compound & space group & case & functional & remark & net magnetic moment μ [μB/atom] \\
\hline
Cd3Mn2Te5 (cadmium manganese telluride) & #166 & spins ferromagnetic & RPBE & - & 0.94 \\
NiBi & P63/mmc & on the lattice of NiSb & PBE & - & 0.00 \\
NiCu2Be & P4/mmm & on the lattice of NiCu2Zn & PW91 & - & 0.00 \\
CuCrS2 & R-3m & - & PBE & - & 0.00 \\
Co2RuSi (cobalt ruthenium silicide) & #225 & on the lattice of Co2FeSi & RPBE & - & 0.93 \\
Na2CoGe2O6 & #43 & - & r2SCAN & - & 0.27 \\
Ru2Ir5Co5 & P3m1 & +3% biaxial strain in the (10-10) plane, other dimensions held & PBEsol & doubtful & 0.70 \\
La2TiGaO6 & P4/mmm & - & PBEsol & - & 0.06 \\
K2NaMnF6 (potassium sodium manganese fluoride) & #139 & -2.4% biaxial strain in the (001) plane & PBE & - & 0.40 \\
Co5Pt2Cu intermetallic & #156 & +1% biaxial strain in the (0001) plane & r2SCAN & - & 1.21 \\
Nb2WReS8 & P3m1 & - & rSCAN & - & 0.00 \\
V10ZnSn7 intermetallic & #162 & - & PBE & - & 0.27 \\
ScHf2V intermetallic & #25 & - & PBEsol & - & 0.23 \\
Ca3FeO4F & #140 & - & r2SCAN & - & 0.00 \\
WReSe4 (tungsten rhenium selenide) & #187 & - & rSCAN & - & 0.17 \\
TmCo2Si2 & I4/mmm & - & PBE & - & 0.29 \\
Na2FeO3 (sodium iron oxide) & #36 & +1% biaxial strain in the (001) plane, other dimensions held & PBEsol & - & 0.00 \\
Cu2FeSnS4 (copper iron tin sulfide) & #42 & - & r2SCAN & - & 0.00 \\
Fe6SnGe2Si3 & P3m1 & - & PBE & - & 0.53 \\
CsMgMnF6 (cesium magnesium manganese fluoride) & #74 & - & PBE+U & - & 0.00 \\
CuIn2Al3O8 & Cm & - & r2SCAN & - & 0.01 \\
Li3Ni2SbO6 & #12 & on the lattice of Li3Zn2SbO6 & AM05 & - & 0.33 \\
Ca3Mn4BiO12 (calcium manganese bismuth oxide) & #6 & - & PBE+U & - & 0.65 \\
Sr2FeNbO6 (strontium iron niobium oxide) & #123 & - & PBEsol & - & 0.32 \\
MoCr3O8 (molybdenum chromium oxide) & #65 & at 3 GPa & PBE & - & 0.67 \\
LiFeC2O6 & #155 & - & SCAN & - & 0.50 \\
NbZr2TiO8 & C222 & - & PBEsol & doubtful & 0.04 \\
Cu2CdZnO4 & Pm & - & PBE & - & 0.06 \\
Li3Fe4NiO8 (lithium iron nickel oxide) & #12 & - & PBE+U & - & 0.44 \\
SbFeCTe & Pmn21 & on the lattice of RuFeCTe & HSE06 & - & 0.04 \\
Ti2Si3C3Sn2 & #160 & - & LDA & - & 0.05 \\
Mg2Ni9O13 (magnesium nickel oxide) & #12 & - & PBE+U & - & 0.58 \\